{"formula": "PbAg2GeO4", "sg": "I222", "case": "at 12 GPa", "xc": "DFT-PBEsol", "directional harmonic mean hole mass ⟨1/mh*⟩⁻¹ [mₑ]": 0.780}
{"formula": "Na2ThSb2", "sg": "P-3m1, No. 164", "xc": "HSEsol", "CBM effective mass [mₑ]": 0.51}
{"formula": "FeRuIr4", "sg": "P2/m, No. 10", "xc": "TASK", "magnetization M [μ_B/atom]": 0.6}
{"formula": "ScGe2SbTe5", "sg": "P3m1, No. 156", "case": "under 1 GPa", "xc": "DFT (LDA)", "remark": "doubtful", "CBM effective mass [mₑ]": 0.82}
{"formula": "Ni3Cu7", "sg": "C2/m", "case": "+2% biaxial strain in the (010) plane", "xc": "DFT-PBEsol", "volume [Å^3/atom]": 11}
{"formula": "Mo4CoGaS8", "sg": "F-43m, No. 216", "xc": "MACE-MPA-0 (machine-learned potential)", "Voigt–Reuss–Hill shear modulus [GPa]": 47.44, "E_Hill [GPa]": 128.1, "elastic stiffness coefficient c11 [GPa]": 194.9, "elastic stiffness coefficient c12 [GPa]": 116.2, "elastic stiffness coefficient c44 [GPa]": 53.74, "Poisson's ratio from the Hill-averaged bulk and shear moduli": 0.350}
{"formula": "scheelite lutetium orthovanadate", "case": "[110] axis strained uniaxially by +3%", "xc": "PET-MAD-S 1.6 (machine-learned potential)", "energy difference ΔE with respect to the unstrained lattice [meV atom⁻¹]": 5.234, "uniaxial normal stress (compression negative) [GPa]": 4.902}
{"formula": "MnNi2Al3", "sg": "P4/mmm, No. 123", "xc": "SevenNet-l3i5 (machine-learned potential)", "remark": "not the ground state", "lowest zone-center optical phonon frequency (negative if imaginary) [cm⁻¹]": 119.6}
{"formula": "Cd2MgZn3S6", "sg": "Pm, No. 6", "xc": "vdW-DF-C09", "calculated energy gap [eV]": 1.7}
{"formula": "AgCo4Ni3", "sg": "P3m1", "case": "-0.75% biaxial strain in the (0001) plane", "xc": "PBEsol+DMFT", "highest long-lived on-site d-electron moment in the paramagnetic (PM) phase [Bohr magnetons]": 0.860, "maximum equal-time d-shell moment [Bohr magnetons]": 1.642, "effective mass enhancement": 2.200}
{"formula": "Bi3InSe6", "sg": "R-3m, No. 166", "case": "R-3m atomic arrangement with 17% mixed pairs", "xc": "MACE-MPA-0 (machine-learned potential)", "remark": "doubtful: it includes the strain energy of another functional's geometry", "total-energy difference E − E(ordered R3m) [meV atom⁻¹]": -0.043}
{"formula": "Sn5Si3", "sg": "P-4m2", "xc": "BEEF-vdW", "density of states within about 0.2 eV of the Fermi energy [states/eV per atom]": 0.108}
{"formula": "C4H4N2O3", "sg": "P-1, No. 2", "case": "under 6 GPa", "xc": "rVV10", "calculated lowest direct bandgap [eV]": 2.400}
{"formula": "SnPt4Se10", "sg": "C2/m, No. 12", "case": "under 3 GPa", "xc": "r2SCAN+D3(BJ)", "density of states within about 0.4 eV of the Fermi energy [states/eV per atom]": 0.176}
{"formula": "RuCo4Al5", "sg": "Cmmm", "case": "-2.4% biaxial strain in the (001) plane", "xc": "vdW-DF3-opt1", "density of states within about 0.2 eV of the Fermi energy [states/eV per atom]": 0.348}
{"formula": "PtCuAsO", "sg": "P4/nmm, No. 129", "xc": "DFT-PBEsol", "volume [Å^3/atom]": 16}